Formula & Functional & Shortest bond from adsorbate W to surface W [Å] & Shortest bond from adsorbate O to surface W [Å] & Longest W-O bond length within the adsorbate [Å] & O-H bond length within the adsorbate [Å] \\
\hline
WO(OH) adsorbed on W(110) & rev-vdW-DF2 & 2.54 & 1.99 & 2.04 & 0.97 \\